| formula | space group | system | functional | remark | result |
|---|---|---|---|---|---|
| 3C-SiC | F-43m | interstitial Ni, charge +1, 1 unpaired electron, no free-carrier scattering, 1e20 defects/cm³ | HSE06 (partly with r²SCAN force constants) + T-matrix and Boltzmann transport | the same calculation in r2SCAN missed its lab check on dopants that give free carriers; the defect's scattering is probably a little low; leaves out scattering by the defect's spin or reorientation | average rate of phonon scattering by defects at 2 THz from bond-stiffness changes alone 0.27 ns⁻¹; average rate of phonon scattering by defects at 3 THz from bond-stiffness changes alone 1.8 ns⁻¹; average rate of phonon scattering by defects at 4 THz from bond-stiffness changes alone 9.5 ns⁻¹; average rate of phonon scattering by defects at 6 THz from bond-stiffness changes alone 120 ns⁻¹; average rate of phonon scattering by defects at 8 THz from bond-stiffness changes alone 82 ns⁻¹; average rate of phonon scattering by defects at 12 THz from bond-stiffness changes alone 100 ns⁻¹ |
| C interstitial near the SiO2/Si3N4 interface | - | 1.3 Å into the amorphous SiO2 from interface 2, bonded to 1 N + 1 O + 1 Si at charge +2, bonded to 1 O + 2 Si at charge -2 | HSE06 | one site in one model; the defect moves or rebonds away from this site | net spin magnetic moment in charge state 0 0.00 μ_B; minimum bond length at the C atom (C–H bond), charge state 0 1.088 angstrom; net atomic charge on the C atom from IAO population analysis, charge state 0 -0.59 e |
| alpha-cristobalite SiO2 (101) surface carrying 4.9 × 10¹⁴ single silanols/cm² | - | band of the symmetric C-H stretch of CH3 bonded to C (mixed with the symmetric C-H stretch of CH2 bonded to C and N; 2 modes per cell) at the reacting site after the step O-H* + SiMe3(NEt2) → O-SiMe2(NEt2)* + CH4, 1.6 nm² surface cell | r²SCAN+rVV10 | such values missed their lab check in r2SCAN+rVV10; the product may have lower forms | intensity-weighted average harmonic wavenumber 3023 cm-1; anharmonic vibrational frequency in the Morse approximation 2895 cm-1; harmonic vibrational frequency upon H-to-D isotopic substitution 2174 cm-1 |
| monoclinic HfO2 | P21/c | Sc on Hf's site next to a vacancy of O, on the O site with 3 Hf neighbours at a mean 2.08 Å, net spin 1 μB at charge +2 and 0 μB at charge +1 | DD-r²SCAN + one-dimensional multiphonon theory with HSE06 coupling | the host also self-traps holes; from an extrapolated curve; such values missed their lab check badly, and real capture can be far faster | hole capture cross-section σ_p at 300 K via direct multiphonon emission, defect charge q = +1 before capture 1.8e-17 cm² |
| an isolated pair of neutral Ta and Hg atoms | - | lowest electronic state found, head-on collision, by centre-of-mass energy | scalar-relativistic MP2 | not checked against measurements; lacks spin-orbit coupling, which matters here; less sure, as one determinant describes the pair poorly | minimum internuclear distance at a collision energy of 3 eV 2.090 angstrom; minimum internuclear distance at a collision energy of 10 eV 1.814 angstrom |
| hexagonal La2O3 | P-3m1 | Ge on La's site next to Ge on La's site, charge +1, spin 1/2, about C1 symmetry, nucleus: O with 1 Ge at 1.79 Å and 2 La at 2.44 to 2.45 Å, 2.74 Å from the atom with the most spin | PBEsol on HSE06 geometries | this charge is never the stable one | ¹⁷O isotropic hyperfine coupling constant -38.4 MHz; ¹⁷O anisotropic HFCC A_aniso (A∥ = A_iso + 2A_aniso) -6.96 MHz; ¹⁷O NQCC -4.19 MHz; net spin within the atom's Voronoi cell 0.059 electrons |
| iPrOH adsorbed on bare GaN(10-10) | - | coverage 1.01 per nm², intact | r²SCAN+rVV10 | not checked against measurements; at best metastable, as a reacted form is lower in r2SCAN+rVV10 | ΔE_ads (negative means binding) -1.82 eV |
| titanium diffusion along the CSL heterointerface of Mo(110) and Ta-terminated TaN(0001) in the WC structure | - | coincidence-site match of 15:14 surface cells, θ = 0.4°, TaN strain 1.4%, -0.7% | r2SCAN | this method missed its lab check; an idealized interface | segregation energy relative to the most stable site in bulk Mo (negative = favourable) 0.12 eV |